MnCo4Sn6 (space group Cm)
functional: r²SCAN
Mn-3d N(E_F) per eV per Mn atom: 0.25
Co-3d N(E_F) per eV per Co atom: 0.77
Sn-5s N(E_F) per eV per Sn atom: 0.029
Sn-5p N(E_F) per eV per Sn atom: 0.18